NiPd$_2$Al$_3$ (P4/mmm, #123) was studied in r2SCAN, where its imaginary part of the interband dielectric function at 3 eV equals 11 and its imaginary part of the interband dielectric function at 5 eV equals 6.9.
HfAuGa (P$\bar{6}$m2, #187) was studied in r2SCAN, where its imaginary part of the interband dielectric function at 0.5 eV equals 0.25, its imaginary part of the interband dielectric function at 0.75 eV equals 3.8, its imaginary part of the interband dielectric function at 1 eV equals 22, its imaginary part of the interband dielectric function at 1.25 eV equals 26, its imaginary part of the interband dielectric function at 1.5 eV equals 20 and its imaginary part of the interband dielectric function at 2 eV equals 24.
Within r2SCAN, Y$_6$C$_2$SeS$_3$ (C2/m, #12) is found to have an imaginary part of the interband dielectric function at 3 eV of 4.6 and an imaginary part of the interband dielectric function at 5 eV of 6.7.
Within r2SCAN, YIrAl (Pnma) is found to have an imaginary part of the interband dielectric function at 3 eV of 17 and an imaginary part of the interband dielectric function at 5 eV of 6.6.
Within r2SCAN, Zr2Sb (C2/m) is found to have an imaginary part of the interband dielectric function at 0.5 eV of 54, an imaginary part of the interband dielectric function at 0.75 eV of 32, an imaginary part of the interband dielectric function at 1 eV of 27, an imaginary part of the interband dielectric function at 1.25 eV of 23, an imaginary part of the interband dielectric function at 1.5 eV of 20 and an imaginary part of the interband dielectric function at 2 eV of 20.
Within r2SCAN, Sc$_3$Au$_4$Zn (P4/mmm, #123) is found to have an imaginary part of the interband dielectric function at 3 eV of 10 and an imaginary part of the interband dielectric function at 5 eV of 7.3.
Sc$_4$Pt$_3$Cu (Pm, #6) was studied in r2SCAN, where its imaginary part of the interband dielectric function at 3 eV equals 12 and its imaginary part of the interband dielectric function at 5 eV equals 9.8.
SrCaAg$_2$ (P4/mmm, #123) was studied in r2SCAN, where its imaginary part of the interband dielectric function at 3 eV equals 4.9 and its imaginary part of the interband dielectric function at 5 eV equals 3.0.
Within r2SCAN, VRh$_3$Zn$_2$ (P4/mmm, #123) is found to have an imaginary part of the interband dielectric function at 3 eV of 19 and an imaginary part of the interband dielectric function at 5 eV of 6.7.
Within r2SCAN, MoAs$_4$ (C2/c, #15) is found to have an imaginary part of the interband dielectric function at 3 eV of 21 and an imaginary part of the interband dielectric function at 5 eV of 14.
Within r2SCAN, NiAs-type AlP (P63/mmc) is found to have an imaginary part of the interband dielectric function at 0.5 eV of 2.1, an imaginary part of the interband dielectric function at 0.75 eV of 1.2, an imaginary part of the interband dielectric function at 1 eV of 1.3, an imaginary part of the interband dielectric function at 1.25 eV of 0.82, an imaginary part of the interband dielectric function at 1.5 eV of 0.43 and an imaginary part of the interband dielectric function at 2 eV of 5.1.
Within r2SCAN, ZrV$_6$Sn$_6$ (P6/mmm, #191) is found to have an imaginary part of the interband dielectric function at 0.5 eV of 59, an imaginary part of the interband dielectric function at 0.75 eV of 43, an imaginary part of the interband dielectric function at 1 eV of 33, an imaginary part of the interband dielectric function at 1.25 eV of 27, an imaginary part of the interband dielectric function at 1.5 eV of 25 and an imaginary part of the interband dielectric function at 2 eV of 20.